First-principles data

Task: estimate the HSE result for TiHfAs (I4/mmm).
Answer: calculated electronic band gap 0.0 eV

Task: estimate the TASK result for Au incorporated on the Si sublattice in SiO2 (P6322) (1-in-12 replacement).
Answer: net spin magnetisation per cell 3 μB and largest local spin magnetic moment μ_spin 1.133 μB

Task: estimate the AM05 result for B substituting for P in MgNiP (P63/mmc) (1 in 8).
Answer: DOS near EF (about ±0.4 eV) 0.452 states/eV per atom

Task: estimate the GGA-PBEsol result for InAuPd3 (Cmcm) (remark: without LO-TO splitting).
Answer: top zone-centre optical mode 200 cm-1

Q: What does r²SCAN give for Zn incorporated on the Ga sublattice in Ga2ZrMg (P4/mmm) (1-in-16 replacement)?
A: The unit cell dimension a is 4.220 Å, the c-axis length is 4.001 Å, the average distance from the dopant site to its 12 nearest neighbors is 2.921 Å and the ΔV/V (per-atom volumes) is -0.071 %.

Q: What does TM give for a neutral Sn vacancy (next to 9 Mg and 3 Sn) in Mg4Sn3 (Immm) (35-atom cell)?
A: The DOS near EF (about ±0.4 eV) is 0.422 states/eV per atom.

Task: estimate the GGA-PBEsol result for IrTi2Ge2 (P4/mnc).
Answer: C33 219.8 GPa, C44 115.0 GPa, Poisson's ratio (Voigt–Reuss–Hill average) 0.275, polycrystalline P-wave velocity 5.590 km/s, speed of sound (shear waves, polycrystal) 3.116 km/s and Debye temperature from elastic constants 418.8 K

Q: What does r²SCAN give for Sc6SeS5 (C2/m)?
A: The average volume per atom is 18 A^3/atom.

Q: What does HISS give for the (10-10) facet of InPdBa (P-62m) (20.1 Å thick layer)?
A: The DOS near EF (about ±0.2 eV) is 0.407 states/eV per atom.

Q: What does GGA-PBEsol give for the (001) surface of Pd3AsSe (C2/m) (6.4 Å film)?
A: The mean nearest-neighbour distance is 2.507 Å, the extent of the slab's atomic coordinates along the surface normal is 4.650 Å and the shortest nearest-neighbor distance is 2.473 Å.

Task: estimate the HSE result for neutral Ga on the Au site (11-fold site) in Ga2Au8Sb (P-1) (supercell size: 33 atoms).
Answer: DOS near EF (about ±0.4 eV) 0.246 states/eV per atom

Task: estimate the AM05 result for neutral Ti on the Hf site in ordered Hf0.5Ti0.5Al2 (F-43m) (supercell size: 48 atoms).
Answer: DOS near EF (about ±0.4 eV) 0.455 states/eV per atom

Q: What does HSE give for the (110) surface of Ir4Zn5 (I4/mmm) (22.5 Å film)?
A: The DOS near EF (about ±0.2 eV) is 0.485 states/eV per atom.

Task: estimate the HSEsol result for the (110) facet of ZnAgYLa (F-43m) (15.5 Å thick layer).
Answer: work function φ 3.2 eV

Q: What does BLYP+D3 give for Cs incorporated on the Rb sublattice in AlLiRb2H6 (Fm-3m) (1-in-8 replacement) (remark: doubtful: it includes the strain energy of another functional's geometry)?
A: The ΔE_sub is 0.2 eV.

Q: What does GGA-PBEsol give for Pb incorporated on the In sublattice in a sheet of InSbSe3 (1-in-4 replacement) (remark: doubtful)?
A: The work function φ is 5.3 eV.

Task: estimate the OFR2 result for Ge incorporated on the Si sublattice (site 2 of 3) in PdPt3Ca2Si4 (C222) (1-in-12 replacement).
Answer: DOS near EF (about ±0.4 eV) 0.445 states/eV per atom

Q: What does HSE give for ZnPtBa (P63/mmc)?
A: The DOS near EF (about ±0.4 eV) is 0.352 states/eV per atom.

Task: estimate the r²SCAN result for NaAg3ZrSe4 (P-43m).
Answer: average volume per atom 28 A^3/atom

Task: estimate the GGA-PBEsol result for Ni3Sr2 (Immm).
Answer: Debye temperature from elastic constants 270.9 K

Q: What does N12-SX give for the (11-20) facet of PbFrCO3F (P-6m2) (10.8 Å thick layer) (remark: doubtful: the cells may differ in a second way, such as a distortion that only some of them made, so their differences needn't come from the stated change)?
A: The calculated smallest direct gap is 4.883 eV.

Task: estimate the GGA-PBEsol result for PbPdLu (P-62m).
Answer: DOS near EF (about ±0.4 eV) 0.358 states/eV per atom

Task: estimate the r2SCAN+SOC result for Ga2CrNb6 (P31m).
Answer: DOS near EF (about ±0.4 eV) 0.784 states/eV per atom

Q: What does GGA-PBEsol give for TiHfSb (P4/nmm)?
A: The DOS near EF (about ±0.4 eV) is 0.647 states/eV per atom.

Q: What does GGA-PBEsol give for the (111) facet of Al2Y6C (Fm-3m) (22.1 Å thick layer)?
A: The surface energy is 1.1 J m-2.

Q: What does HSE give for the (101) facet of Ir5MoV4 (P4/mmm) (5.4 Å thick layer)?
A: The DOS near EF (about ±0.2 eV) is 0.584 states/eV per atom.

Q: What does SCAN+rVV10 give for the (001) surface of PdAg2 (I4/mmm) (17.8 Å film)?
A: The surface energy is 1.3 J m-2.

Task: estimate the HSE result for Hg incorporated on the Ga sublattice in Ga2Ti3O (P4132) (1-in-8 replacement).
Answer: ΔE_sub 1.3 eV

Q: What does r²SCAN give for Ga4InAs4Sb (Imm2)?
A: The average volume per atom is 25 A^3/atom.

Q: What does HSE give for the (110) surface of TiPtAu (I4mm) (4.7 Å film) (remark: doubtful: it includes the strain energy of another functional's geometry)?
A: The surface energy is 1.5 J m-2.

Task: estimate the PBEsol+SOC result for vanadium incorporated on the Zr sublattice in Zr2N2O (Immm) (+3% biaxial strain in the (100) plane (indexed on the ordered cell), 25% V doping).
Answer: net spin magnetisation per cell 1 μB, largest local spin magnetic moment μ_spin 0.899 μB and maximum absolute local orbital moment 0.022 μB

Task: estimate the HSE result for a neutral Ca monovacancy in Al2LaCaSi2 (P-3m1) (24-atom supercell, elemental reference states) (remark: doubtful: it includes the strain energy of another functional's geometry).
Answer: formation energy E_f 2.8 eV